DFT results

According to optB88-vdW, Ge_In in Co4InSe8 in F-43m (sublattice concentration 1/4) (remark: doubtful: it includes the strain energy of another functional's geometry) has an energy of substitution of 0.07 eV.
According to DFT-PBEsol, Y_Ba (9-fold site) in Ba5Al5P in P-6m2 (sublattice concentration 1/15) has an energy of substitution of 0.51 eV.
At the DFT-r2SCAN level, Mn substituting for Ni in LaNi2Ag3 in P6/mmm (1 in 12) shows an energy of substitution of 0.01 eV.
According to optB88-vdW, Sn_Al (next to 6 Rh and 2 Ru) in RuRh5Al6 in Immm (sublattice concentration 1/12) (remark: doubtful: it includes the strain energy of another functional's geometry) has an energy of substitution of 2.18 eV.
According to SevenNet-0 (machine-learned potential), Bi_Co in Heusler NbCo2Al in Fm-3m (sublattice concentration 1/16) has an energy of substitution of 3.01 eV.
According to optB88-vdW, Sc_Ti (site 1 of 2) in Ti2TaNbC4 in P4mm (sublattice concentration 1/8) (remark: doubtful: it includes the strain energy of another functional's geometry) has an energy of substitution of 0.38 eV.
According to r2SCAN-L, Se_Sb in In7As5Sb2 in C2/m (sublattice concentration 1/4) (remark: doubtful: it includes the strain energy of another functional's geometry) has an energy of substitution of -1.41 eV.
At the PET-MAD-S 1.6 (machine-learned potential) level, Br substituting for Se in Se in Pm-3m (1 in 32) shows an energy of substitution of 0.01 eV.
At the DFT-PBEsol level, Al_Pt in PtPd4InGe in P4/mmm (sublattice concentration 1/4) shows an energy of substitution of -0.97 eV.
At the DFT-PBEsol level, As_Bi in SrBiNO5 in P1 (sublattice concentration 1/4) (remark: doubtful: it relaxed to a cell whose proportions differ from the given one's by over 8%) shows an energy of substitution of 0.26 eV.
According to DFT-r2SCAN, Co_Sn in cubic Nb3Sn (sublattice concentration 1/8) has an energy of substitution of 1.52 eV.
At the DFT-r2SCAN level, Cd substituting for In in AuAg2In in I-4m2 (1 in 8) shows an energy of substitution of -0.08 eV.
At the rVV10 level, Cl substituting for S (next to 2 Mo and 1 Nb) in NbMo3S3Se5 in Cm (1 in 6) (remark: doubtful: it relaxed to a cell whose proportions differ from the given one's by over 8%) shows an energy of substitution of -0.35 eV.
At the DFT-r2SCAN level, Se substituting for Te (site 2 of 2) in RhPd3Te6 in R3 (1 in 18) (remark: doubtful: it relaxed to a cell whose proportions differ from the given one's by over 8%) shows an energy of substitution of 0.07 eV.
At the DFT-PBEsol level, Se substituting for Te (next to 2 Be and 2 Zn) in BeZn3Te4 in P-4m2 (1 in 16) shows an energy of substitution of -0.47 eV.
According to DFT-r2SCAN, In_Ca (site 1 of 2) in Ca2ZnTeO6 in R3 (sublattice concentration 1/6) (remark: doubtful: it includes the strain energy of another functional's geometry) has an energy of substitution of 4.85 eV.
At the SOGGA level, In_Mg (next to 2 Au, 8 Mg and 2 Pd) in Mg8PdAu2 in Immm (sublattice concentration 1/32) (remark: doubtful: it includes the strain energy of another functional's geometry) shows an energy of substitution of 0.02 eV.
At the rev-vdW-DF2 level, Mg_In in InSiTe3 in P-31m (sublattice concentration 1/6) (remark: doubtful) shows an energy of substitution of -0.72 eV.
At the WC level, P_Se (next to 4 Cu) in ordered Cu2Te0.5Se2.5 in Pmmn (sublattice concentration 1/20) (remark: doubtful: it includes the strain energy of another functional's geometry) shows an energy of substitution of 0.52 eV.
According to DFT-r2SCAN, Pd_Pt (10-fold site) in CaPt4Ga6 in P-6m2 (sublattice concentration 1/12) has an energy of substitution of 0.43 eV.
At the DFT-r2SCAN level, N substituting for O (site 3 of 6) in CuI2O6 in P21 (1 in 24) shows an energy of substitution of 4.15 eV.
According to DFT (LDA), Cu_Zn (next to 4 S) in Mg2Zn2S3Se in R3m (sublattice concentration 1/8) (remark: doubtful: it includes the strain energy of another functional's geometry) has an energy of substitution of 1.83 eV.
According to DFT-r2SCAN, N_O (site 1 of 2) in NaCoNi2O6 in C2/m (sublattice concentration 1/30) has an energy of substitution of 3.51 eV.
At the SevenNet-0+D3(BJ) (machine-learned potential) level, Sb_Si in SiS2 in P2_1/c (sublattice concentration 1/12) shows an energy of substitution of 1.87 eV.
According to DFT-HSE06, Ge_C in Si5C in Cmc2_1 (sublattice concentration 1/6) (remark: doubtful: it includes the strain energy of another functional's geometry) has an energy of substitution of -1.25 eV.
At the r2SCAN+SOC level, In_Mg in Mg2YPt9 in P4/mmm (sublattice concentration 1/4) (remark: doubtful: it includes the strain energy of another functional's geometry) shows an energy of substitution of 0.73 eV.
According to DFT-PBEsol, O_N (site 1 of 2) in CaSiN2 in Pna2_1 (sublattice concentration 1/16) has an energy of substitution of -0.78 eV.
According to optB86b-vdW, Sr_Ca in Ca2RhAl3 in R-3m (sublattice concentration 1/8) (remark: doubtful: it includes the strain energy of another functional's geometry) has an energy of substitution of 0.53 eV.
At the PET-MAD-S 1.6 (machine-learned potential) level, Cd_In in Rh2PtIn in I4/mmm (sublattice concentration 1/8) shows an energy of substitution of 0.76 eV.
According to N12, Bi substituting for Nb (site 1 of 3) in Nb3V2CN4 in P3m1 (1 in 12) (remark: doubtful: it includes the strain energy of another functional's geometry) has an energy of substitution of 7.02 eV.
According to r2SCAN+SOC, Zn_Al in SrNi3Al2 in P6/mmm (sublattice concentration 1/12) has an energy of substitution of 0.63 eV.
At the DFT-r2SCAN level, Fe substituting for Pd in CoPdNi2 in P-6m2 (1 in 9) shows an energy of substitution of -0.63 eV.